[r2SCAN] NiCu2Zn5 (space group I4/mmm): nearest neighbours (Cu–Zn) = 2.55 Å, nearest neighbours (Ni–Zn) = 2.59 Å, nearest neighbours (Zn–Zn) = 2.59 Å
[r2SCAN+rVV10] KHBr (space group C2/m, #12): mean Bader charge (K) = 0.85 e, mean Bader charge (H) = -0.02 e, mean Bader charge (Br) = -0.83 e
[r2SCAN+rVV10] BaNiScSe3 (space group P-1): electrons per atom (filled shells, Ba 5p) = 6.0, band centre from the valence band top (filled shells, Ba 5p) = -13.45 eV, electrons per atom (filled shells, Ni 3d) = 8.8, band centre from the valence band top (filled shells, Ni 3d) = -1.84 eV, electrons per atom (filled shells, Sc 3d) = 1.7, electrons per atom (filled shells, Se 4p) = 5.0
[r2SCAN] Sr2SF2 (space group P-3m1, #164): electron density of states mass = 0.55 m_e, effective density of conduction states at 300 K = 1e+19 per cm³, distance to the next conduction band = 1.63 eV, hole mass = 2.6 m_e, hole density of states mass = 6.1 m_e, effective density of valence states at 300 K = 3.8e+20 per cm³
[r2SCAN] Ag2Au4Ga (space group C2/m): electrons per atom (filled shells, Ga 4p) = 2.4, band centre from the Fermi level (filled shells, Ga 4p) = -4.32 eV
[r2SCAN+rVV10] K3LiCe2S6 (potassium lithium cerium sulfide) (space group C2/m, #12): distance to the next valence band = 0.00 eV
[r2SCAN] Cs3YP2O8 (space group P21, #4): electrons per atom (filled shells, O 2p) = 5.1, band centre from the valence band top (filled shells, O 2p) = -2.19 eV
[r2SCAN] intermetallic La2Ag3Al (space group Cm, #8): states at the Fermi level per eV per atom of its element (La 5d) = 1.01, states at the Fermi level per eV per atom of its element (La 4f) = 0.11, states at the Fermi level per eV per atom of its element (Ag 4d) = 0.051, states at the Fermi level per eV per atom of its element (Al 3p) = 0.59
[r2SCAN] intermetallic Sc2CuAu (space group Fm-3m, #225): states at the Fermi level per eV per atom of its element (Sc 3d) = 0.70, states at the Fermi level per eV per atom of its element (Cu 3d) = 0.10, states at the Fermi level per eV per atom of its element (Au 5d) = 0.082
[r2SCAN] intermetallic Ca2MgIr2 (space group Immm, #71): volume = 21.4 Å³/atom
[r2SCAN+rVV10] Bi4In2S9 (space group P-3c1): elastic constant (C11) = 101 GPa, elastic constant (C12) = 64.6 GPa, elastic constant (C13) = 59.3 GPa, elastic constant (C33) = 90.7 GPa, elastic constant (C44) = 25.4 GPa, elastic constant (C14) = -1.6 GPa
[r2SCAN+U] CaMn2SnO6 (calcium manganese tin oxide) (space group R3, #146): bulk over shear modulus = 2.21, longitudinal sound speed = 6.75 km/s, transverse sound speed = 3.59 km/s, mean sound speed = 4.01 km/s, Debye temperature = 527 K, minimum lattice thermal conductivity = 1.5 W/(m K)
[r2SCAN] CdRa2PoO6 (space group Fm-3m, #225): energy of formation = -1.89 eV/atom
[r2SCAN] YPdSi3 (yttrium palladium silicide) (space group I4mm, #107): wavelength (dip in reflectance) = 610 nm, reflectance (dip in reflectance) = 56 %
[r2SCAN+rVV10 shifted to the HSE06 gap] K4AsBr (space group I41/amd, #141): refractive index at long wavelengths = 2.26, electronic permittivity = 5.09, refractive index at 589 nm = 2.53, birefringence at long wavelengths = 0.004, birefringence at 589 nm = 0.389, onset of direct absorption at 1 per μm = 0.87 eV
[r2SCAN+U shifted to the HSE06 gap] CrZrF6 (chromium zirconium fluoride) (space group I4/mmm, #139): refractive index at long wavelengths = 1.44, electronic permittivity = 2.07, refractive index at 589 nm = 1.45, birefringence at long wavelengths = 0.016, birefringence at 589 nm = 0.017, Abbe number = 52